Relaxed structures from a DFT study of interstitial C near the interface of Al2O3 on 4H-SiC(0001)

They can include metastable forms and reference structures, such as a clean host or a free molecule. Learned potentials proposed many of the starting structures, and made any amorphous part.

A periodic cell (Al100C151H8O162Si150, charge +2), relaxed in HSE06:
571
Lattice="10.6706 11.0892 0 -11.5242 11.0892 0 0.2194 0.2714 24.2736" pbc="T T T"
C -3.36 11.875 0.13
C 7.737 11.876 0.129
C -0.787 3.072 0.231
C -3.798 3.737 0.221
C -4.626 6.647 0.229
C 0.423 8.196 0.215
C -5.526 9.618 0.185
C 5.574 9.617 0.194
C -1.21 14.162 0.22
C -4.218 14.826 0.218
C -7.253 15.517 0.186
C 3.843 15.518 0.181
C -5.046 17.735 0.229
C -0.002 19.287 0.205
C 0.043 0.08 0.292
C -7.683 7.508 0.285
C 3.419 7.501 0.278
C -2.434 8.901 0.258
C -8.522 10.47 0.283
C 2.572 10.467 0.281
C -0.385 11.168 0.292
C -6.362 12.598 0.325
C 4.735 12.596 0.324
C -2.857 19.99 0.25
C 2.2 2.327 0.382
C 1.276 5.223 0.369
C -1.65 5.968 0.434
C 1.775 13.415 0.373
C 0.85 16.317 0.361
C -2.075 17.058 0.428
Si -2.505 2.512 0.799
Si -6.371 6.182 0.772
Si 4.731 6.181 0.774
Si -4.216 8.391 0.796
Si 6.884 8.391 0.799
Si -5.051 11.344 0.811
Si 6.046 11.345 0.813
Si -2.927 13.6 0.796
Si 0.445 1.83 0.889
Si -3.379 5.44 0.908
Si 1.691 7.003 0.871
Si -7.188 9.2 0.91
Si 3.909 9.197 0.908
Si -10.235 9.889 0.887
Si 0.86 9.888 0.892
Si -2.109 10.669 0.862
Si 8.988 10.671 0.857
Si 0.021 12.918 0.883
Si 5.168 14.35 0.85
Si -5.925 14.35 0.85
Si -3.801 16.528 0.909
Si 1.265 18.093 0.871
Si 2.623 4.046 1.009
Si -1.197 7.689 0.997
Si -8.045 12.152 0.992
Si 3.051 12.151 0.988
Si 2.196 15.135 0.999
Si -1.621 18.779 0.989
Si -0.404 4.73 1.061
Si -0.828 15.819 1.053
C -2.504 2.514 2.73
C -6.368 6.218 2.708
C 4.732 6.219 2.713
C -4.197 8.431 2.716
C 6.9 8.431 2.72
C -5.061 11.379 2.729
C 6.036 11.378 2.732
C -2.93 13.604 2.729
C 0.484 1.797 2.783
C -3.371 5.464 2.794
C 1.745 6.959 2.779
C -7.212 9.199 2.782
C 3.883 9.196 2.783
C -10.19 9.918 2.778
C 0.907 9.917 2.782
C -2.082 10.659 2.76
C 9.015 10.659 2.757
C -8.057 12.142 2.834
C 3.039 12.14 2.832
C 0.057 12.885 2.778
C -5.926 14.354 2.756
C 5.169 14.352 2.755
C 2.183 15.108 2.846
C -3.797 16.554 2.795
C 1.316 18.049 2.776
C -1.649 18.788 2.845
C 2.612 4.021 2.855
C -0.385 4.735 2.891
C -1.222 7.699 2.85
C -0.813 15.823 2.885
Si -1.235 1.296 3.394
Si -2.107 4.228 3.435
Si -5.085 4.99 3.388
Si 3.044 5.755 3.421
Si -2.943 7.197 3.41
Si -5.916 7.941 3.357
Si 5.181 7.942 3.362
Si -8.915 8.684 3.408
Si 2.18 8.684 3.413
Si -0.804 9.434 3.422
Si -3.786 10.154 3.379
Si 7.311 10.155 3.379
Si -6.757 10.905 3.414
Si 4.338 10.904 3.414
Si -9.773 11.641 3.417
Si 1.323 11.639 3.418
Si -1.66 12.384 3.393
Si -4.637 13.11 3.365
Si 6.46 13.112 3.366
Si -7.616 13.874 3.435
Si 3.48 13.872 3.433
Si -2.533 15.317 3.434
Si -5.51 16.08 3.392
Si 2.615 16.841 3.412
Si -3.369 18.286 3.408
Si -1.23 20.523 3.415
Si 0.906 3.506 3.463
Si 0.056 6.472 3.465
Si 0.478 14.592 3.458
Si -0.371 17.56 3.458
C -1.226 1.297 5.297
C 0.915 3.508 5.339
C -2.089 4.241 5.322
C -5.075 4.993 5.287
C 3.05 5.743 5.319
C 0.061 6.47 5.342
C -2.938 7.206 5.303
C -5.917 7.944 5.268
C 5.179 7.947 5.279
C -8.906 8.683 5.301
C 2.189 8.683 5.308
C -0.799 9.435 5.31
C -3.787 10.158 5.281
C 7.311 10.158 5.284
C -6.769 10.904 5.301
C 4.327 10.903 5.302
C -9.763 11.642 5.305
C 1.333 11.64 5.307
C -1.654 12.386 5.294
C -4.643 13.116 5.275
C 6.457 13.117 5.275
C -7.621 13.867 5.318
C 3.477 13.863 5.316
C 0.485 14.594 5.334
C -2.519 15.333 5.324
C -5.503 16.085 5.296
C 2.62 16.826 5.305
C -0.368 17.557 5.334
C -3.366 18.297 5.305
C -1.223 20.524 5.305
Si 0.484 1.783 5.931
Si 2.624 4.012 5.939
Si -0.375 4.741 5.945
Si -3.367 5.483 5.923
Si -6.343 6.227 5.918
Si 4.757 6.231 5.933
Si 1.766 6.964 5.949
Si -1.23 7.708 5.929
Si -4.217 8.438 5.916
Si 6.881 8.439 5.918
Si -7.192 9.175 5.912
Si 3.897 9.178 5.92
Si -10.182 9.915 5.92
Si 0.909 9.915 5.932
Si -2.085 10.661 5.918
Si 9.014 10.66 5.913
Si -5.062 11.391 5.911
Si 6.034 11.395 5.907
Si -8.051 12.137 5.918
Si 3.043 12.135 5.922
Si 0.055 12.867 5.931
Si -2.944 13.606 5.92
Si 8.155 13.609 5.924
Si -5.911 14.357 5.916
Si 5.188 14.358 5.915
Si 2.197 15.097 5.931
Si -0.802 15.828 5.938
Si -3.796 16.576 5.928
Si 1.343 18.05 5.933
Si -1.655 18.796 5.918
C 0.493 1.784 7.816
C 2.628 4.011 7.829
C -0.369 4.742 7.829
C -3.352 5.489 7.807
C 4.765 6.236 7.839
C 1.77 6.956 7.837
C -1.225 7.711 7.809
C -4.217 8.44 7.807
C 6.882 8.446 7.824
C -7.193 9.177 7.807
C 3.895 9.182 7.819
C 0.916 9.908 7.819
C -2.084 10.664 7.807
C 9.017 10.66 7.807
C -5.07 11.39 7.801
C 6.029 11.397 7.795
C -8.048 12.143 7.802
C 3.045 12.138 7.808
C 0.062 12.865 7.815
C -2.947 13.61 7.808
C 8.156 13.609 7.817
C -5.906 14.365 7.807
C 5.196 14.364 7.805
C 2.2 15.094 7.817
C -0.797 15.827 7.823
C -3.782 16.587 7.826
C 4.332 17.317 7.809
C 1.346 18.041 7.817
C -1.649 18.798 7.802
C 0.497 20.998 7.808
Si -0.803 3.01 8.431
Si -1.65 5.992 8.444
Si -2.512 8.936 8.439
Si 5.596 9.684 8.439
Si -8.462 10.421 8.426
Si -0.367 11.135 8.435
Si -3.376 11.882 8.437
Si 7.724 11.884 8.433
Si -6.337 12.635 8.419
Si 4.756 12.64 8.416
Si -9.319 13.373 8.442
Si 1.772 13.37 8.441
Si -1.234 14.088 8.418
Si -4.205 14.864 8.441
Si -7.186 15.592 8.445
Si 3.911 15.59 8.433
Si 0.919 16.316 8.444
Si -2.067 17.079 8.436
Si 3.053 18.544 8.441
Si 0.064 19.267 8.424
Si -2.927 20.023 8.428
Si -0.786 22.232 8.411
Si 1.339 5.232 8.464
Si -4.628 6.713 8.451
Si 3.471 7.461 8.463
Si 0.48 8.183 8.455
Si -5.489 9.666 8.454
Si 2.614 10.422 8.45
Si 6.897 14.871 8.454
Si -5.053 17.814 8.475
C -0.812 2.993 10.311
C -1.631 6.009 10.317
C -4.62 6.707 10.335
C -2.518 8.946 10.319
C 5.59 9.687 10.344
C -8.453 10.438 10.329
C -0.362 11.12 10.322
C -3.399 11.88 10.34
C 7.711 11.869 10.339
C -6.335 12.653 10.295
C 4.756 12.655 10.289
C -1.248 14.071 10.291
C -7.18 15.593 10.347
C 3.914 15.585 10.329
C 0.92 16.301 10.348
C -2.043 17.094 10.321
C 3.044 18.54 10.34
C 0.076 19.256 10.318
C -2.92 20.023 10.339
C -0.775 22.214 10.296
C 1.34 5.215 10.373
C 3.467 7.462 10.366
C 0.49 8.17 10.351
C -5.5 9.663 10.367
C 2.614 10.437 10.359
C -9.31 13.381 10.357
C 1.776 13.379 10.354
C -4.196 14.888 10.354
C 6.913 14.888 10.375
C -5.031 17.826 10.43
Si 0.49 1.775 10.886
Si -0.401 4.735 10.941
Si 6.886 8.496 10.914
Si -7.203 9.167 10.945
Si -2.091 10.662 10.91
Si 9.03 10.667 10.881
Si 0.052 12.855 10.894
Si -2.957 13.597 10.885
Si 8.149 13.596 10.894
Si -5.893 14.362 10.922
Si 5.208 14.369 10.916
Si 2.214 15.099 10.939
Si -0.803 15.793 10.909
Si 4.351 17.314 10.937
Si 1.349 18.012 10.947
Si 0.526 20.983 10.854
Si 2.636 4.016 10.954
Si -3.3 5.549 11.033
Si 4.755 6.233 10.967
Si 1.757 6.932 10.975
Si -1.236 7.731 10.963
Si -4.213 8.424 10.995
Si 3.881 9.192 10.958
Si 0.912 9.885 10.96
Si -5.111 11.392 10.976
Si 5.983 11.42 10.977
Si -8.019 12.168 10.951
Si 3.067 12.17 10.952
Si -3.706 16.597 10.995
Si -1.621 18.803 10.956
H 0.499 1.704 12.362
H 0.054 12.828 12.373
H 4.314 17.292 12.427
O -0.517 4.661 12.523
H 4.725 6.21 12.461
O 9.153 10.662 12.536
O -2.023 10.752 12.545
O -0.909 15.676 12.485
O 0.539 20.788 12.508
O 2.796 4.033 12.639
O 1.843 6.882 12.642
O -1.355 7.907 12.617
O -4.19 8.287 12.592
O 6.838 8.832 12.619
O -7.348 9.257 12.606
O 3.817 9.302 12.604
O 0.891 9.677 12.605
O -5.34 11.46 12.611
O 5.763 11.5 12.611
O -7.881 12.252 12.633
O 3.21 12.269 12.631
O 8.047 13.48 12.556
O -3.075 13.578 12.562
O -5.895 14.296 12.598
O 5.203 14.299 12.586
O 2.361 15.121 12.621
O -3.445 16.613 12.641
O 1.419 17.979 12.61
O -3.091 5.714 12.662
O -1.635 18.971 12.662
Al -1.024 20.643 13.412
Al -6.848 10.84 13.462
Al 4.234 10.877 13.469
Al 3.622 14.023 13.544
Al -2.993 7.423 13.553
C 7.545 8.421 13.605
Al -7.496 14.014 13.562
Al -2.183 15.135 13.584
Al -1.722 4.107 13.67
Al 1.961 8.484 13.707
Al -0.953 9.431 13.699
Al 9.16 12.155 13.73
Al -4.625 13.432 13.749
Al 6.488 13.421 13.739
Al 1.663 19.566 13.652
Al -1.952 12.129 13.77
Al -2.808 17.852 13.777
Al 2.55 5.441 13.939
Al 2.106 16.496 13.934
O -0.739 2.62 14.13
O -1.221 13.723 14.191
O 10.55 11.119 14.344
O -0.628 11.114 14.422
O -3.34 3.754 14.566
O -2.423 8.908 14.618
O 2.685 10.123 14.595
O -8.401 10.158 14.581
O -3.571 12.119 14.598
O 7.57 12.092 14.599
O -6.374 13.066 14.643
O 4.722 13.056 14.624
O -3.759 14.863 14.624
O 3.947 4.413 14.745
O 2.868 7.095 14.744
O 7.547 9.177 14.658
O 3.484 15.482 14.73
O -1.711 16.651 14.706
O 2.443 18.172 14.716
O 0.012 19.848 14.698
O 0.442 8.753 14.79
Al 1.078 11.045 14.889
Al -9.956 11.139 14.934
O -9.458 12.833 14.903
O 1.583 12.751 14.892
O 1.273 4.577 14.973
O 0.785 15.643 14.956
Al 0.714 2.839 15.073
O -1.324 5.209 15.065
O -5.971 10.483 15.129
O 5.086 10.525 15.147
Al 0.284 13.884 15.079
O -3.465 6.805 15.234
O -3.789 17.829 15.39
Al -3.159 5.117 15.721
Al 6.699 11.111 15.735
Al -4.417 11.166 15.769
Al -3.815 16.118 15.861
Al -0.364 16.628 15.925
Al 0.132 5.498 16
Al -7.295 9.619 16.066
Al 3.783 9.629 16.072
Al -2.96 8.368 16.222
Al 4.344 12.437 16.23
Al -6.788 12.457 16.238
Al 7.917 8.357 16.342
Al -7.127 15.469 16.443
Al 4.01 15.468 16.413
Al 2.824 7.167 16.503
Al 2.372 18.257 16.476
Al -0.106 19.733 16.545
O -0.143 2.394 16.627
O 0.968 6.892 16.646
Al 0.353 8.618 16.623
O -10.546 10.714 16.612
O 0.566 10.663 16.631
O -0.569 13.466 16.646
O 0.486 18.011 16.57
O 5.805 15.45 16.739
O -6.61 8.023 16.835
O 4.52 8.012 16.848
O -8.837 8.896 16.792
O -5.297 15.441 16.798
O 2.296 8.884 16.862
O -3.748 10.002 16.89
O -5.132 12.45 16.892
O 6.001 12.454 16.868
O 7.283 10.01 16.984
O -7.659 11.127 17.003
O 3.448 11.129 17.037
O -1.918 19.592 16.993
O 3.638 13.844 17.122
O -1.411 8.448 17.158
O -7.461 13.852 17.157
O -2.532 16.161 17.164
O 2.8 16.624 17.238
O -2.223 5.054 17.318
O 3.242 5.532 17.285
Al 0.221 0.99 17.628
Al -0.208 12.019 17.576
O -0.086 15.803 17.585
Al -1.071 3.565 17.748
O 0.336 4.7 17.65
O -3.83 7.436 17.706
Al 6.416 14.017 17.692
Al -9.21 10.428 17.843
Al -4.704 13.954 17.777
Al -1.456 14.639 17.757
O -4.311 18.489 17.768
Al 1.902 10.441 17.871
O 8.102 13.713 18.118
O -2.999 13.763 18.107
Al -5.489 7.783 18.204
Al 5.554 7.779 18.287
Al -2.873 17.538 18.299
Al 1.863 5.165 18.437
Al -2.484 6.463 18.363
O -9.673 12.166 18.394
O 1.399 12.181 18.385
Al 1.442 16.236 18.392
O -1.473 11.238 18.536
O 9.643 11.19 18.546
O 0.561 9.049 18.629
Al -8.251 13.188 18.597
Al 2.848 13.183 18.556
O 0.104 20.158 18.578
Al -3.975 10.313 18.68
Al 7.047 10.328 18.739
O -5.559 9.483 18.889
O 5.492 9.474 18.947
Al -1.216 9.041 18.991
Al -1.674 20.234 18.96
O -0.425 2.538 19.186
O 2.366 3.543 19.21
O -0.89 13.708 19.242
O 1.94 14.631 19.178
O -8.403 9.935 19.301
O -1.739 18.356 19.347
O -1.3 7.22 19.422
O 2.654 10 19.375
Al 8.705 12.529 19.41
Al -2.382 12.556 19.41
O -5.395 14.544 19.386
O 5.716 14.546 19.353
O -5.763 6.462 19.512
O -4.16 11.92 19.517
O -6.936 12.26 19.492
O 4.156 12.271 19.489
O 5.333 6.445 19.56
O -2.92 9.299 19.615
O 8.145 9.308 19.611
O 6.916 11.916 19.573
O 1.245 17.508 19.649
O 1.681 6.428 19.7
Al -6.811 10.447 19.675
Al 4.259 10.469 19.715
O -3.376 16.553 19.683
O -2.992 5.505 19.768
Al 1.307 19.5 19.829
Al -4.65 5.113 19.949
Al 1.761 8.413 19.855
Al -5.044 16.209 19.958
Al 1.005 2.827 20.132
Al 0.592 13.914 20.12
Al -5.647 13.144 20.5
Al 5.473 13.145 20.463
O -7.788 8.095 20.646
O 3.374 8.13 20.61
Al -1.694 6.284 20.932
Al -2.092 17.387 20.875
O -1.354 20.797 20.932
O -0.904 9.694 20.96
Al -6.693 6.886 21.062
Al 4.401 6.894 21.119
O -10.015 12.449 21.058
O 1.081 12.449 21.058
O 0.646 4.17 21.193
O -1.923 12.243 21.204
O 9.181 12.252 21.201
O 0.258 15.262 21.191
Al 1.479 5.804 21.442
Al -2.598 9.187 21.418
Al 8.496 9.184 21.407
O -6.621 10.302 21.436
Al 1.081 16.893 21.41
O 1.353 9.064 21.539
O 4.487 10.325 21.469
Al -0.386 11.346 21.504
Al 10.715 11.34 21.502
O 0.903 20.228 21.509
O 3.399 5.463 21.626
O -7.126 13.636 21.622
O 3.983 13.639 21.615
O 2.983 16.547 21.599
O -0.1 6.834 21.741
O -2.84 7.399 21.712
O -0.502 17.947 21.683
O -3.252 18.476 21.667
O -4.675 5.143 21.785
O -4.332 13.425 21.798
O 6.764 13.431 21.797
O -5.049 16.239 21.779
O -5.395 7.87 21.856
O 5.728 7.877 21.872
O -1.872 4.693 22.02
O -3.855 10.359 21.963
O 7.254 10.361 21.973
O -2.275 15.791 21.992
Al -8.105 9.318 22.057
Al 3.006 9.324 22.064
Al 2.547 12.528 22.144
Al -8.56 12.522 22.154
Al -3.278 12.025 22.392
Al 7.819 12.035 22.388
Al -3.46 3.958 22.529
Al -0.028 8.515 22.543
Al -5.371 9.588 22.494
Al 5.741 9.596 22.506
Al -3.855 15.045 22.526
Al -0.446 19.609 22.53
Al -4.233 6.783 22.574
Al -7.607 15.148 22.64
Al 3.51 15.15 22.625
Al -4.627 17.875 22.573
Al -0.282 4.214 22.748
Al -0.687 15.307 22.732
O 3.528 8.033 23.134
O -1.754 9.138 23.132
O -8.349 10.957 23.058
O 2.734 10.956 23.056
O -2.181 20.208 23.12
O 2.594 2.813 23.199
O 1.209 5.255 23.231
O -7.585 8.055 23.151
O -11.16 11.424 23.152
O -0.062 11.424 23.153
O 2.173 13.906 23.192
O 0.779 16.373 23.22
H -6.167 12.865 23.506
H 4.931 12.862 23.504
H -1.378 6.289 23.62
H -1.809 17.373 23.612
